Simulation summary

Q: What does LDA give for Al3PAs2 (space group P63mc) (-3% uniaxial strain along [1-100])?
A: The calculated minimum vertical band gap is 1.720 eV.

Q: What does r2SCAN give for HgMg2P2 (space group P3m1)?
A: The effective mass of electrons is 0.23 mₑ.

Q: What does r2SCAN+rVV10 give for SnZrSe3Te (space group P3m1) (constrained to the ZrTiSe3Te lattice)?
A: The minimum optical phonon frequency ω_min at the Γ point (imaginary modes negative) is 25.48 cm^-1.

Task: estimate the LDA result for FeB2 (space group Pmmn).
Answer: ΔE_f -0.32 eV per atom

Q: What does PBEsol give for SnCuAu2 (space group Pm)?
A: The ΔE_f is 0.01 eV per atom.

Task: estimate the PET-OMAD-S (machine-learned potential) result for RuTe2 (space group Pa-3) (at a pressure of 3 GPa).
Answer: Hill-averaged shear modulus G_H 76.19 GPa, polycrystalline Young's modulus (Hill) 191.5 GPa, elastic stiffness constant C11 254.3 GPa, elastic stiffness constant C12 69.35 GPa, elastic stiffness constant C44 66.93 GPa and VRH Poisson's ratio 0.256

Task: estimate the RPA@r2SCAN result for InZnZr2 (space group Cmmm).
Answer: ΔE_f -0.30 eV per atom

Q: What does PBEsol give for Ba2Li2SbAs (space group P-6m2)?
A: The elastic stiffness constant C13 is 22.16 GPa, the elastic stiffness constant C33 is 50.81 GPa, the elastic stiffness constant C44 is 29.01 GPa, the VRH Poisson's ratio is 0.203, the longitudinal wave speed c_L in a polycrystal is 3.876 km s⁻¹ and the S-wave velocity of the polycrystalline material is 2.366 km s⁻¹.

Task: estimate the r2SCAN result for Ag2ScSi2 (space group I4/mmm) (constrained to the EuAg2Si2 lattice) (remark: without LO-TO splitting).
Answer: highest Γ-point phonon frequency 479 cm^-1

Task: estimate the BEEF-vdW result for AgY (space group Cmcm).
Answer: minimum optical phonon frequency ω_min at the Γ point (imaginary modes negative) 77.44 cm^-1

Task: estimate the r2SCAN result for Cd2PbS2Te (space group P3m1).
Answer: density ρ 5.410 g/cm3, mean distance to the closest neighbouring atom 2.650 Å, cell parameter a 4.403 Å, c-axis lattice parameter 11.40 Å and average distance from the Pb site to its 4 nearest neighbors 2.932 Å

Q: What does r2SCAN+D3(BJ) give for Bi2Cu2O2SSe (space group P4mm) (+1.2% uniaxial deformation along [001]) (remark: without LO-TO splitting)?
A: The highest Γ-point phonon frequency is 443 cm^-1.

Q: What does SCAN+rVV10 give for AlGaNP (space group P3m1)?
A: The ΔE_f is -0.50 eV per atom.

Q: What does HSE06 give for AlAuCs2H6 (space group Cm)?
A: The calculated band gap E_g is 4.84 eV.

Q: What does r2SCAN give for AlGa2B2P5 (space group Cm) (constrained to the Ga2AlB2As5 lattice)?
A: The mean distance to the closest neighbouring atom is 2.188 Å and the d_avg (P site to first-shell neighbours) is 2.266 Å.

Task: estimate the r2SCAN+D3(BJ) result for 2H-NbSe2 (under biaxial strain of +4.5% in the (0001) plane).
Answer: electronic DOS in a window of about ±0.2 eV centered on the Fermi energy 1.065 states/eV per atom, total energy per atom referenced to zero strain 51.27 meV per atom and mean in-plane stress (negative in compression) 7.524 GPa